DFT results

monoclinic KNbO<sub>8</sub>P<sub>2</sub> in P2<sub>1</sub>/c, #14 by an optimally tuned hybrid (PBE-based, with a spin-orbit correction) -> min. direct gap minus E<sub>g</sub> (optimally tuned hybrid DFT) 0.00 eV
Cu3In2 in P-3m1 by DFT-r2SCAN -> V/N 17 Å³/atom
InGeSe3 in P-31m by G0W0 with spin-orbit coupling -> calculated bandgap energy 1.6 eV
CuAlGeS4 in I-4 by DFT-HSE06 -> calculated minimum direct band gap 3.19 eV
Sc4Sb3Te in P63/mmc by r2SCAN+rVV10 -> V/N 25 Å³/atom
Ba2MgO3 in C2/c by DFT-r2SCAN -> net magnetic moment μ 0.0 μ_B/atom
orthorhombic copper magnesium oxide (CuMg<sub>2</sub>O<sub>3</sub>) in Immm, #71 by r2SCAN+U -> D<sub>calc</sub> 4.74 g/cm³, E<sub>compound</sub> − E<sub>competing</sub> phases 66 meV per atom
monoclinic chromium molybdenum oxide (CrMoO<sub>4</sub>) in C2/m, #12 by r2SCAN+U -> largest local moment 2.40 μ_B, saturation magnetisation μ_0M_s 0.00 T, energy of the lowest non-ferromagnetic order relative to the ferromagnetic state -20 meV per magnetic atom